With DFT-LDA, we obtain for In4GaAsSb4 (space group Imm2) (+2.4% biaxial strain in the (001) plane, other dimensions held) a computed band gap E_g of 0.00 eV.